Calculated properties

Au<sub>6</sub>La<sub>5</sub>Sr(100) [Cmmm, no. 65] (film thickness 7.9 Å) was studied in DFT-r2SCAN, where its nearest-neighbor distance averaged over all atoms equals 3.130 Å, its geometric slab thickness excluding atomic radii equals 6.087 Å and its shortest nearest-neighbor distance equals 3.050 Å.